Calculations on Sc$_{2}$NpPuO$_{8}$ in Cmmm, no. 65 with r2SCAN+U yield a sizes of spin moments (with spin-orbit coupling, Np) of 1.03 μB, a sizes of spin moments (with spin-orbit coupling, Pu) of 3.30 μB and a net spin moment (with spin-orbit coupling) of 4.79 μB per formula unit. With r2SCAN meta-GGA, we obtain for BaPt$_{2}$Ge in Pmmn, no. 59 a calculated band gap of 0.00 eV. With r2SCAN+U shifted to the HSE06 gap, we obtain for MgCo$_{5}$(P$_{2}$O$_{7}$)$_{4}$ in P$\bar{1}$, no. 2 a refractive index at 589 nm (nearly perpendicular to the ab plane) of 1.82, a refractive index at 589 nm (at 7° from b) of 1.99 and a refractive index at 589 nm (nearly perpendicular to the bc plane) of 2.18. With r2SCAN meta-GGA, we obtain for SrCaRuO$_{4}$ in I4mm, no. 107 a unscreened plasma energy of free electrons of 2.51 eV, a least unscreened plasma energy over polarisations of 0.62 eV, a lowest plasmon of 1.34 eV, a width of clear window above plasmon of 0.89 eV, a sunlight absorbed by an opaque piece of 73 % and a daylight through a 10 nm film of 82 %. Calculations on Zn2GeTe4 in I-42m with r2SCAN with spin–orbit coupling yield a valence split off energy of 0.85 eV, a valence spin splitting of 14 meV, a valence spin splitting coefficient α of 0.30 eV Å, a conduction spin splitting of 5 meV and a conduction spin splitting coefficient α of 0.22 eV Å. Calculations on HgFeO$_{3}$ in P2$_{1}$/m, no. 11 with r2SCAN+U+rVV10 yield an electron mass (along b) of 0.19 m_e, an electron mass (at 3° from a) of 0.94 m_e and an electron mass (at 3° from the normal to the ab plane) of 8.1 m_e. Calculations on C14H14BrF3O2 in P-1 with r2SCAN+rVV10 yield an electron effective mass of 2.90 m_e. With r2SCAN meta-GGA, we obtain for hexagonal europium trihydroxide an electron mass (in the ab plane) of 29 m_e and an electron mass (along c) of 31 m_e. With r2SCAN meta-GGA, we obtain for WNiP in P$\bar{6}$2m, no. 189 a mean Bader charge (W) of 0.87 e, a mean Bader charge (Ni) of -0.01 e and a mean Bader charge (P) of -0.85 e. Calculations on U$_{4}$PuO$_{10}$ in R$\bar{3}$m, no. 166 with r2SCAN+U yield a mean Bader basin volume (U) of 15.9 Å³, a mean Bader basin volume (Pu) of 16.1 Å³ and a mean Bader basin volume (O) of 12.4 Å³. With r2SCAN meta-GGA, we obtain for TlLuS$_{2}$ in R$\bar{3}$m, no. 166 a hole mass (in the ab plane) of 0.70 m_e and a hole mass (along c) of 0.19 m_e. With r2SCAN+rVV10, we obtain for SrGe$_{2}$Br$_{6}$ in P2$_{1}$/c, no. 14 a field gradient Vzz (Sr) of -2.08 ×10²¹ V/m², a field gradient's asymmetry (Sr) of 0.48, a quadrupole coupling size (Sr) of 15.4 MHz, a highest NQR line (Sr) of 2.51 MHz, a field gradient Vzz (Ge) of -3.32 ×10²¹ V/m² and a field gradient's asymmetry (Ge) of 0.12.